DFT results

Compound, Symmetry, System, Theory, Remark, Result
amorphous indium-zinc oxide (1:3 In:Zn), -, "Zn atom (bonded to 3 O and 1 H; to 3 O without the defect; 1.72 Å from the defect) at interstitial H (charge -1; as H on metal; nearest metals Zn at 1.6 Å, Zn at 1.7 Å, In at 3.0 Å, Zn at 3.0 Å and In at 3.1 Å)", r2SCAN, such values missed their lab check; a learned potential made the glass; the structure isn't a minimum in HSE06; usually not the lowest form at this charge, C_Q(⁶⁷Zn) 40.6 MHz; asymmetry parameter η of the electric field gradient tensor 0.24
the reaction Al(CH3)2Cl* → Al(CH3)2* + Cl* on Al/Ni-terminated NiAl(110) precovered with 2.4 acac per nm², -, "1.64 nm² cell, acac: acetylacetonate", rev-vdW-DF2, this method missed its lab check on clean surfaces' barriers; the saddle has no imaginary mode on a rigid slab; the clean surface's cell may differ in width, ΔETS relative to the clean surface (gas-phase reference for both) -0.13 eV
α-Al2O3, R-3c, "C on Al's site next to La on Al's site, charge -2, spin 1/2, about C1 symmetry, nucleus: Al with 6 O at 1.78 to 2.05 Å, 2.8 Å from the atom with the most spin", r2SCAN on HSE06 geometries, the isotropic part lacks core polarization, ²⁷Al isotropic hyperfine coupling constant 37.0 MHz; ²⁷Al dipolar hyperfine coupling b (A∥ = a_iso + 2b) 2.90 MHz
amorphous In-Ga-Zn oxide (In:Ga:Zn = 4:1:1), -, "O atom (bonded to 1 In and 2 Zn; 3.69 Å from the defect) at an O vacancy with one H 3.2 Å away (charge -1; as H on metal; the missing O was bonded to 2 In, 1 Ga and 1 Zn; the metals nearest to the vacant site are Ga at 1.5 Å, In at 1.9 Å, In at 2.1 Å, Ga at 3.7 Å and In at 3.8 Å)", LAK on r2SCAN geometries, "such values missed their lab check; a learned potential made the glass; it may ionize in a larger cell; metals trap two of the electrons, and in HSE06 such forms are almost never as stable as charge +1; includes a lasting rearrangement of the glass", oxygen-17 quadrupolar coupling C_Q 4.27 MHz
Si-N cleavage at Si(NH2)2-NH in the silicon nitride ring model Si(NH2)2NH(SiH2NH)3 by HF + H3O⁺ (aq), -, "explicit solvation by 3 extra waters, 1 molar etchant in preassociated form, associative channel", r2SCAN-D4/SMD//B3LYP-D4, this method missed its lab check, "Gibbs free energy of the third intermediate (adduct) relative to the separated reactants at 25 °C -76.6 kJ mol⁻¹; Gibbs free energy of TS4 (Si–F bond formation) relative to the separated reactants at 25 °C -40.3 kJ mol⁻¹; free energy ΔG of the fourth reaction intermediate referenced to infinitely separated reactants (adduct, 25 °C) -122.8 kJ mol⁻¹; relative free energy ΔG of the Si–N bond-breaking transition state TS5 at 25 °C (separated reactants taken as zero) -81.9 kJ mol⁻¹; G_rel of the product complex (25 °C, reference: infinitely separated reactants) -139.7 kJ mol⁻¹"
"fluorinated rutile SnO2(110), with 9.3 F per nm²", -, "reaction Sn(CH3)3* + F* → Sn vacancy + SnF(CH3)3(g) at a top Sn atom (originally bonded to 5 O and 1 F), 1.29 nm² cell", HSE06-D3(BJ)//r2SCAN+rVV10, not checked against measurements; a state may be metastable; sensitive to the slab's thickness, E_des of the etch product 2.51 eV
tetragonal SrTiO3, I4/mcm, "Na on Sr's site next to Na on Sr's site, charge -1, spin 1/2, about C1 symmetry, nucleus: Ti with 6 O at 1.84 to 2.09 Å, 2.07 Å from the atom with the most spin, mean of 2 alike", r2SCAN on HSE06 geometries, this charge is never the stable one; some of the distortion may be the host's own, e²qQ/h of ⁴⁷Ti -9.20 MHz; atomic spin population (Voronoi partitioning) -0.025 electrons
"CH2OH_ad → CH2_ad + OH_ad on ZrSi2(021) (Si-term., c < a < b)", -, -, rev-vdW-DF2, not checked against measurements, reaction energy for separately adsorbed reactants and products -1.25 eV
bixbyite In2O3, Ia-3, "Sn on In's site next to a vacancy of O, on the In site with 6 O neighbours at a mean 2.19 Å, net spin 0 μB at charge +3 and 1 μB at charge +2", HSE06, "one charge is never the lowest (negative U); the pair isn't bound at some charges; the host also self-traps holes; from an extrapolated curve; such barriers missed their lab check, and real ones can be far lower", Marcus barrier for hole capture in charge state +2 1.34 eV
amorphous InGaZnO4 of low density (5.24 g/cm³), -, "In atom (neighbours O at 2.09, 2.14, 2.15, 2.19, 2.25 and 2.36 Å; nearest metal Ga at 2.97 Å; 5.24 Å from the defect) at an O vacancy holding one H (charge 0; as H on metal; the missing O was bonded to 1 In and 2 Zn; nearest metals Zn at 1.6 Å, Zn at 2.0 Å, In at 2.1 Å, Zn at 3.8 Å and In at 4.0 Å)", r2SCAN, not checked against measurements; a learned potential made the glass; it may ionize in a larger cell; this method's Ga and In couplings were 30 to 70% too small in two measured radicals; the isotropic part lacks core polarization; this form is never the stable one in HSE06, isotropic hyperfine parameter a for In-115 269 MHz; smallest-magnitude eigenvalue of the In-115 hyperfine matrix 266 MHz; principal hyperfine parameter Aii of ¹¹⁵In (second largest in magnitude) 267 MHz; ¹¹⁵In HFCC (largest-magnitude principal component) 275 MHz
interstitial Ir in amorphous TiO2, -, "net charge +3, mean of per-cell minimum-energy sites", r2SCAN, a learned potential made the glass, net atomic charge of Ir from Bader analysis 1.54 e; total magnetic moment 0.0 μ_B
HfO2/SiO2 gate stack on Si(110), -, Hf atom (bonded to 1 H at 1.84 Å and 5 O at 1.92 to 2.30 Å; bonded to the added H; 2.0 Å into the amorphous HfO2 from the SiO2/HfO2 interface nearest the channel's lower face) at interstitial H (charge -1; 0.3 Å into the amorphous HfO2 from the SiO2/HfO2 interface nearest the channel's lower face) in a stack, PBEsol ΔSCF on HSE06 geometries, atoms' shifts narrowly missed their lab check; one small model of the interface; a final state kept from drawing electrons into an empty level; the frozen core made Hf's shifts 21% too large in test molecules, Hf 4f binding energy shift relative to the average inside the defect-free amorphous HfO2 -1.17 eV; initial-state Hf 4f CLS vs. the mean line of the defect-free a-HfO2 interior -1.20 eV; core-hole relaxation contribution to the Hf 4f chemical shift vs. the defect-free a-HfO2 interior average 0.03 eV